Magnéli phase Ti$_{5}$O$_{9}$ by r2SCAN+U → Pugh's ratio B/G 2.12, longitudinal sound velocity v$_{L}$ 8.47 km s⁻¹, speed of sound (transverse waves) 4.56 km s⁻¹, Debye velocity 5.09 km s⁻¹, Debye temperature T$_{D}$ 688 K, minimum lattice thermal conductivity 2.0 W/m-K
Tl$_{2}$HgBr$_{2}$Cl$_{2}$ in C2/m by r2SCAN+rVV10 → splitting of the top two valence bands 0.24 eV
CrNi$_{3}$P$_{4}$ in Pm by DFT-r2SCAN → single-crystal elastic constant C44 79.8 GPa, single-crystal elastic constant C55 109 GPa, single-crystal elastic constant C66 103 GPa, single-crystal elastic constant C15 -1.0 GPa, single-crystal elastic constant C25 0.0 GPa, single-crystal elastic constant C35 3.6 GPa
Sr3Pd2Sn3 in Cmcm by DFT-r2SCAN → electric field gradient V$_{zz}$ at Pd 5.59 ×10²¹ V/m², asymmetry parameter of the electric field gradient at Pd 0.29, absolute value of eQV_zz/h at the palladium nucleus 89.3 MHz, highest Pd NQR frequency 26.3 MHz
Y6MgFe2 in Immm by DFT-r2SCAN → plasma frequency 1.66 eV, Fermi-surface rms average of v$_{F}$ 1.67 ×10⁵ m/s, bulk resistivity × electron mean free path 32.7 ×10⁻¹⁶ Ω m², ω$_{p}$,min 1.38 eV, largest intraband plasma frequency 2.04 eV, ρλ product along the best axis 23.4 ×10⁻¹⁶ Ω m²
Cs$_{3}$BiPa$_{2}$O$_{9}$ in P$\bar{3}$m1 by r2SCAN shifted to the HSE06 gap+SOC → calculated onset energy in excess of the band gap E$_{g}$ 0.38 eV, absorption threshold for vertical transitions at α = 10 μm⁻¹ 2.71 eV, coefficient of direct absorption for 589 nm light 0.00 per μm, photovoltaic efficiency limit of a 0.5 μm film from direct optical transitions 8.2 %
TiNbMn$_{4}$ in R3m by DFT-r2SCAN → real dielectric function ε$_{1}$(633 nm) 3.0, imaginary permittivity ε″ at 633 nm 30
NaHg$_{3}$F$_{8}$ in Pm$\bar{3}$m by DFT-r2SCAN → net spin moment with SOC 0.45 μB per formula unit
Tm3Pt2Ga9 in Immm by DFT-r2SCAN → DOS at the Fermi level (SOC included) 0.27 per eV per atom
La$_{2}$PtAl in Amm2 by DFT-r2SCAN → V/N 27 Å³ per atom
CsPbCrF$_{6}$ in Imma by r2SCAN+U → magnitude of the Cr spin magnetic moment with spin-orbit coupling 2.39 μ_B
CsK$_{2}$HgBr$_{5}$ in Immm by r2SCAN+rVV10 → E above hull 36 meV/atom, cohesive energy of the solid 2.70 eV atom⁻¹, crystal density 4.11 g/cm^3, energy of formation including the spin-orbit interaction -1.498 eV atom⁻¹